Calculated properties

## cubic InAs [F-43m], Te-for-As substitution (Te_As), charge +1
PBEsol results
Te–In interatomic distance (4 closest In neighbours): 2.88 angstrom